Calculated properties

crystal  case  theory  length of the Ta–N bond that is cleaved in the reaction [Å]  Ta-N Mayer bond order (bond broken by the reaction)  length of the H–O bond that is cleaved in the reaction [Å]  H-O Mayer bond order (bond broken by the reaction)  Ta-O bond distance (bond that forms during the reaction) [Å]  Mayer bond order of the Ta–O bond formed in the reaction
the product complex of the gas-phase protolysis Ta(N(CH3)2)5 + H2O2 → Ta(N(CH3)2)4(OOH) + HN(CH3)2  singlet  ωB97X-D3(BJ)  2.42  0.34  2.10  0.00  2.02  1.00